Computed values

A free-standing 2D crystal of ScSbSeTe2 (uniaxially strained by +1% along a shortest lattice vector, transverse dimensions unchanged) was studied in DFT-PBE, where its strain energy per atom equals 0.536 meV atom⁻¹ and its uniaxial stress (tension positive) equals 0.624 N/m.

Within PET-OMat-S (machine-learned potential), Zn2SiO4 phase II (+1.5% equibiaxial strain in (001)) is found to have a strain energy per atom of 2.300 meV atom⁻¹ and an average in-plane stress (σxx + σyy)/2 (tensile > 0) of 2.131 GPa.

Within DFT-PBE, GaAl2N3 in P-3m1 (+2.4% biaxial strain in the (0001) plane) is found to have a strain energy per atom of 19.25 meV atom⁻¹ and an average in-plane stress (σxx + σyy)/2 (tensile > 0) of 13.89 GPa.

Na2PtO2 (sodium platinum oxide) in No. 71 ((001) plane strained biaxially by +2.4%, remaining dimensions unchanged) was studied in DFT-PBE, where its strain energy per atom equals 8.814 meV atom⁻¹ and its average in-plane stress (σxx + σyy)/2 (tensile > 0) equals 4.242 GPa.

Within MACE-MPA-0 (machine-learned potential), Nb2MnSi6 (niobium manganese silicide) in No. 21 ((001) plane strained biaxially by +3%, remaining dimensions unchanged) is found to have a strain energy per atom of 26.06 meV atom⁻¹ and an average in-plane stress (σxx + σyy)/2 (tensile > 0) of 9.268 GPa.

zincblende CdTe (-3% equibiaxial strain in (001)) was studied in Stillinger-Weber (force field), where its strain energy per atom equals 12.65 meV atom⁻¹ and its average in-plane stress (σxx + σyy)/2 (tensile > 0) equals -2.039 GPa.

Co2Ni2GeSi3 in No. 6 (+1.6% equibiaxial strain in (001)) was studied in PET-OMat-S (machine-learned potential), where its strain energy per atom equals 5.048 meV atom⁻¹ and its average in-plane stress (σxx + σyy)/2 (tensile > 0) equals 4.056 GPa.

zincite (ZnO) (uniaxially strained by +0.5% along [11-20]) was studied in DFT-PBE, where its strain energy per atom equals 0.111 meV atom⁻¹ and its longitudinal stress in uniaxial tension (+) or compression (−) equals 0.581 GPa.

HfZrO4 in I41/a (+3% biaxial strain in the (001) plane, other dimensions held) was studied in DFT-PBE, where its strain energy per atom equals 33.01 meV atom⁻¹ and its average in-plane stress (σxx + σyy)/2 (tensile > 0) equals 14.79 GPa.

Within MACE-MPA-0 (machine-learned potential), Sn3SiGe4 in P-43m (-1.2% biaxial strain in the (001) plane) is found to have a strain energy per atom of 1.494 meV atom⁻¹ and an average in-plane stress (σxx + σyy)/2 (tensile > 0) of -0.754 GPa.

TiSi2O6 in No. 21 (uniaxially strained by -1.6% along [010]) was studied in PET-OMat-S (machine-learned potential), where its strain energy per atom equals 1.031 meV atom⁻¹ and its longitudinal stress in uniaxial tension (+) or compression (−) equals -1.256 GPa.

Ta3W2C5 (tantalum tungsten carbide) in No. 71 (-1% equibiaxial strain in (001)) was studied in MACE-MPA-0 (machine-learned potential), where its strain energy per atom equals 4.472 meV atom⁻¹ and its average in-plane stress (σxx + σyy)/2 (tensile > 0) equals -6.665 GPa.